DFT results

Task: estimate the PBEsol result for LiAgScAlS4 (I-4) (in the LiAgAlGaS4 lattice).
Answer: bulk modulus B 65 GPa

Q: What does PBEsol+SOC give for LiMn3C (Pm-3m)?
A: The D(E) averaged from about 0.2 eV below to about 0.2 eV above EF is 0.730 states/eV per atom, the largest atomic spin magnetic moment is 2.016 μ_B and the maximum on-site orbital magnetic moment (absolute value) is 0.035 μ_B.

Task: estimate the HSE06 result for Cs2RbTl3I6 (C2/m) ((001) in-plane biaxial strain of -1.2%).
Answer: lattice constant a 8.960 angstrom, unit cell dimension b 15.51 angstrom, lattice constant c 9.177 angstrom, mass per unit volume 4.754 g cm⁻³, mean nearest-neighbour (NN) spacing 3.617 angstrom and minimum first-shell distance around Cs 3.823 angstrom

Q: What does r²SCAN give for RbCdCl2Br (P4/mmm)?
A: The V/N is 30.0 A^3/atom.

Q: What does r²SCAN give for Mg2Pb2Zn3S7 (Cm)?
A: The mean Pb-site bond distance (CN = 4) is 2.865 angstrom.

Q: What does HSE06 give for Zn7CuO8 (P4/mmm)?
A: The largest atomic spin magnetic moment is 0.785 μ_B.

Task: estimate the LDA result for Ba2PbMoO6 (C2/m) (remark: doubtful).
Answer: conduction-band effective mass 0.49 m_e

Q: What does r²SCAN give for Gd2S3-type yttrium oxide (under an applied pressure of 5 GPa)?
A: The theoretical energy band gap is 3.24 eV.
When Y2O3 (Ia-3) at ambient pressure is measured, the band gap is 5.6 eV (approximate).

Task: estimate the PET-OMat-S (machine-learned potential) result for Sr2Rh2Co (Immm) (remark: without LO-TO splitting).
Answer: ω_max(Γ) 200 1/cm

Task: estimate the PET-OMAD-S (machine-learned potential) result for CdMoN2 (P63mc).
Answer: enthalpy of formation -0.22 eV/atom

Task: estimate the N12 result for Mn5Pd (P-3m1) (on the lattice of Co5Pd) (remark: doubtful).
Answer: total magnetic moment per atom 0.15 μB/atom

Task: estimate the MACE-MPA-0 (machine-learned potential) result for MoCo4Pt (F-43m).
Answer: V/N 12.0 A^3/atom

Task: estimate the SevenNet-0 (machine-learned potential) result for Fe2Ni3Cu (P4/mmm) (remark: without LO-TO splitting).
Answer: ω_max(Γ) 274 1/cm

Q: What does SCAN give for TaSn3SSe7 (P3m1) (-0.5% biaxial strain in the (0001) plane)?
A: The D(E) averaged from about 0.4 eV below to about 0.4 eV above EF is 0.201 states/eV per atom.

Task: estimate the revTPSS result for AgSn (P63/mmc).
Answer: V/N 22.4 A^3/atom

Q: What does r²SCAN give for CaFe3O4 (Pm-3m) (120° spin structure)?
A: The D(E) averaged from about 0.2 eV below to about 0.2 eV above EF is 0.473 states/eV per atom, the largest atomic spin magnetic moment is 3.481 μ_B and the energy relative to the FM-initialized state is 103.5 meV per Fe atom.